First-principles data

Within DFT-r2SCAN, FeCo$_2$Ir (space group P4/mmm, #123) is found to have a Bader volume averaged over Fe sites of 10.8 Å3, a Bader volume averaged over Co sites of 10.6 Å3 and a Bader volume averaged over Ir sites of 17.4 Å3.

Within r²SCAN+rVV10, Sr$_2$GaSiP (space group P2$_1$/m, #11) is found to have a number of 4s electrons per gallium atom in filled states of 1.1, an occupied Ga 4s band centre relative to the VBM of -7.23 eV, a number of 4p electrons per gallium atom in filled states of 2.2, a number of 3p electrons per silicon atom in filled states of 3.5, an occupied Si 3p band centre relative to the VBM of -1.72 eV and a number of 3p electrons per phosphorus atom in filled states of 4.6.

CaAu$_2$Al$_4$Si (space group P4/nmm, #129) was studied in DFT-r2SCAN, where its magnitude of C$_Q$(Al) equals 4.16 MHz, its highest-frequency Al NQR line equals 1.23 MHz, its electric field gradient V$_{zz}$ at Si equals -0.98 ×10²¹ V/m² and its electric field gradient asymmetry η at the silicon nucleus equals 0.00.

ZrTiSbAs (space group P-3m1) was studied in DFT-r2SCAN, where its calculated fundamental gap including spin–orbit effects equals 0.00 eV.

Within r²SCAN+rVV10, Ge$_2$Te$_3$ (space group P$\bar{3}$1m, #162) is found to have an elastic constant C$_{11}$ of 76.3 GPa, an elastic constant C$_{12}$ of 31.6 GPa, an elastic constant C$_{13}$ of 15.0 GPa, an elastic constant C$_{33}$ of 37.3 GPa, an elastic constant C$_{44}$ of 7.3 GPa and an elastic constant C$_{15}$ of 4.5 GPa.

Ta$_2$NiRuSn$_2$ (space group I$\bar{4}$2d, #122) was studied in DFT-r2SCAN, where its elastic constant C$_{11}$ equals 282 GPa, its elastic constant C$_{12}$ equals 119 GPa, its elastic constant C$_{13}$ equals 118 GPa, its elastic constant C$_{33}$ equals 281 GPa, its elastic constant C$_{44}$ equals 79.6 GPa and its elastic constant C$_{66}$ equals 79.6 GPa.

TiTa2B2 (space group P4/mbm) was studied in DFT-r2SCAN, where its mean imaginary dielectric constant ε₂ due to interband transitions at wavelengths of 800 to 2500 nm equals 29.

LiBaCeSe$_3$ (space group Cmcm, #63) was studied in r²SCAN+rVV10, where its electric field gradient V$_{zz}$ at Li equals -0.046 ×10²¹ V/m², its electric field gradient asymmetry η at the lithium nucleus equals 0.25, its magnitude of C$_Q$(Li) equals 0.044 MHz, its highest-frequency Li NQR line equals 0.022 MHz, its electric field gradient V$_{zz}$ at Ba equals -3.00 ×10²¹ V/m² and its electric field gradient asymmetry η at the barium nucleus equals 0.57.

Within DFT-r2SCAN, ZrGa6Al (space group Cmmm) is found to have a magnitude of C$_Q$(Al) of 8.52 MHz and a highest-frequency Al NQR line of 2.54 MHz.

MnPdO$_6$ (space group P1, #1) was studied in r²SCAN+rVV10, where its elastic constant C$_{45}$ equals -4.4 GPa, its elastic constant C$_{46}$ equals -10.2 GPa and its elastic constant C$_{56}$ equals 6.5 GPa.

Cs2CdSnO4 (space group I-4) was studied in DFT-r2SCAN, where its enthalpy of formation equals -1.58 eV per atom.

La3AuN (space group #62) was studied in r²SCAN+rVV10, where its electric field gradient V$_{zz}$ at N equals -0.56 ×10²¹ V/m², its electric field gradient asymmetry η at the nitrogen nucleus equals 0.32, its magnitude of C$_Q$(N) equals 0.279 MHz and its highest-frequency N NQR line equals 0.231 MHz.

Within DFT-r2SCAN, ThCr$_2$Si$_2$ (space group I4/mmm, #139) is found to have a Si–Si nearest-neighbor distance of 2.42 angstrom, a closest Cr–Si contact distance of 2.50 angstrom and a closest Th–Si contact distance of 3.17 angstrom.

Cs$_2$IrOCl$_5$ (space group Cmcm, #63) was studied in r²SCAN+rVV10, where its elastic constant C$_{44}$ equals 7.2 GPa, its elastic constant C$_{55}$ equals 13.2 GPa and its elastic constant C$_{66}$ equals 11.2 GPa.

Within r²SCAN+rVV10, OsTc$_2$O$_8$ (space group P$\bar{3}$m1, #164) is found to have an enthalpy of formation of -1.31 eV per atom.

Ca$_2$GaSi (space group P2$_1$/m, #11) was studied in DFT-r2SCAN, where its plasma energy equals 2.58 eV, its rms Fermi velocity ⟨v_F²⟩^(1/2) equals 4.21 ×10⁵ m/s, its ρ$_0$ × λ equals 32.9 ×10⁻¹⁶ Ω m², its lowest plasma frequency ω$_p$ equals 1.71 eV, its largest principal value of ω$_p$ equals 3.12 eV and its product of resistivity and electron mean free path along the most favourable axis equals 24.7 ×10⁻¹⁶ Ω m².